Calculated properties

Formula & Symmetry & Method & Remark & E_form [eV/atom] \\
\hline
GaB4AsSb4 & Cm & DFT-PBEsol & - & 0.32 \\
InTlF6 & P-3 & DFT (LDA) & doubtful: it includes the strain energy of another functional's geometry & -2.32 \\
rhombohedral ZnIrBr₆ & R3̄, #148 & DFT-PBEsol & - & -0.54 \\
FeTi2Si2 & P4/mbm & DFT-PBEsol & - & -0.76 \\
cubic PdCu₄Ga & F4̄3m, #216 & rMS-RPBEl & doubtful: it includes the strain energy of another functional's geometry & -0.06 \\
cubic TiFePb₂O₆ & Fm3̄m, #225 & DFT-PBEsol & doubtful & -1.79 \\
tetragonal Sc₅GaAs₆ & P4/mmm, #123 & DFT-PBEsol & - & -1.14 \\
MnNi2InN & P4/mmm & DFT-PBEsol & - & -0.21 \\
LaPtAuAl2 & P4/nmm & DFT (LDA) & doubtful: it includes the strain energy of another functional's geometry & -0.96 \\
Cs2SnCl5Br & I4mm & DFT (r2SCAN) & - & -1.75 \\
triclinic ZrTa₃Pt₂Ge₄ & P1̄, #2 & DFT-PBEsol & - & -0.48 \\
orthorhombic Sr₂Ca₂SiGe & Imma, #74 & DFT-PBEsol & - & -0.50 \\